{"formula": "germanium-I", "case": "rhodium on a lattice site (RhGe), at the measured lattice, charge -1, atom: Ge with 1 Rh at 2.34 Å and 3 Ge at 2.47 to 2.49 Å, 2.3 Å from the defect", "xc": "r2SCAN", "Bader charge of Ge (ground state) [e]": 0.22, "change in the Bader charge of Ge (from the perfect crystal) [e]": 0.22}